{"compound": "K3Ag3ZnF8", "space_group": "R-3m", "method": "r2SCAN meta-GGA", "K 3p orbital occupancy per atom": 6.0, "occupied K 3p band center relative to the valence band maximum [eV]": -11.85, "Ag 4d orbital occupancy per atom": 10, "occupied Ag 4d band center relative to the valence band maximum [eV]": -0.82, "Zn 3d orbital occupancy per atom": 10, "occupied Zn 3d band center relative to the valence band maximum [eV]": -3.94}
{"compound": "Au5SnZn", "space_group": "P4/mmm", "method": "r2SCAN meta-GGA", "Sn 5p orbital occupancy per atom": 2.9, "occupied Sn 5p band center relative to the Fermi level [eV]": -4.10}
{"compound": "Pt3Rh2Se10", "space_group": "P-3m1", "method": "r2SCAN+rVV10", "Pt 5d orbital occupancy per atom": 8.4, "occupied Pt 5d band center relative to the Fermi level [eV]": -4.29, "Rh 4d orbital occupancy per atom": 7.9, "occupied Rh 4d band center relative to the Fermi level [eV]": -2.46, "Se 4p orbital occupancy per atom": 4.2, "occupied Se 4p band center relative to the Fermi level [eV]": -3.58}
{"compound": "Ir2La4Ni", "space_group": "C2/m", "method": "r2SCAN meta-GGA", "Ir 5d orbital occupancy per atom": 8.0, "occupied Ir 5d band center relative to the Fermi level [eV]": -2.86}
{"compound": "C36H30O6", "space_group": "P-1", "method": "r2SCAN+rVV10", "C 2p orbital occupancy per atom": 2.7, "occupied C 2p band center relative to the valence band maximum [eV]": -5.53, "H 1s orbital occupancy per atom": 0.7, "occupied H 1s band center relative to the valence band maximum [eV]": -6.27, "O 2p orbital occupancy per atom": 4.1, "occupied O 2p band center relative to the valence band maximum [eV]": -6.12}
{"compound": "Cs2I6LiRh", "space_group": "P-3m1", "method": "r2SCAN+rVV10", "Cs 5p orbital occupancy per atom": 6.0, "occupied Cs 5p band center relative to the valence band maximum [eV]": -7.63, "Rh 4d orbital occupancy per atom": 8.2, "occupied Rh 4d band center relative to the valence band maximum [eV]": -1.93, "I 5p orbital occupancy per atom": 5.4, "occupied I 5p band center relative to the valence band maximum [eV]": -1.67}
{"compound": "AsBi2Ca6P", "space_group": "P2_1/c", "method": "r2SCAN+rVV10", "Bi 6s orbital occupancy per atom": 1.8, "occupied Bi 6s band center relative to the valence band maximum [eV]": -9.70, "Bi 6p orbital occupancy per atom": 4.9, "occupied Bi 6p band center relative to the valence band maximum [eV]": -1.08, "As 4s orbital occupancy per atom": 1.8, "occupied As 4s band center relative to the valence band maximum [eV]": -9.56}
{"compound": "YbIrF7", "space_group": "P21", "method": "r2SCAN meta-GGA", "F 2p orbital occupancy per atom": 5.5, "occupied F 2p band center relative to the valence band maximum [eV]": -4.53}